{"compound": "θ-Al₂O₃", "system": "Al-site Mg, charge 0, spin 1/2, on the Al site with 6 O at a mean 1.93 Å, about C1 symmetry, nucleus: O with 3 Al at 1.77 to 1.87 Å, 2.64 Å from the atom with the most spin", "method": "HSE", "remark": "HSE06, which gave the structure, may spread the hole too far", "Fermi contact hyperfine coupling a_iso of ¹⁷O [MHz]": -9.44, "A_dip(¹⁷O) (A∥ = A_iso + 2A_dip) [MHz]": -9.30, "¹⁷O NQCC [MHz]": 3.82, "electric field gradient asymmetry parameter": 0.39, "net spin within the atom's Voronoi cell [electrons]": 0.051, "N_s↑ − N_s↓ in the atom's PAW sphere [electrons]": 0.002}